First-principles data

| formula | space group | system | functional | calculated energy gap [eV] | experiment |
|---|---|---|---|---|---|
| tetragonal TeMoO6 | P4/mbm, No. 127 | P = 15 GPa | DFT (LDA) | 0.7 | - |
| hexagonal CaAgAs | P-62m, No. 189 | (0001) plane strained biaxially by -1.6% | PBE+D3(BJ) | 0.0 | - |
| triclinic ordered Si0.5Ge0.5 | P1, No. 1 | P = 2.5 GPa | AM05 | 0.0 | Si0.5Ge0.5 (alloy, amorphous): optical gap 1.45 eV (film, hydrogenated a-Si,Ge:H, about 50 at.% Ge, glow discharge, Tauc plot) |
| AlBNP | P-6m2 | - | PBE+D3 | 0.8 | - |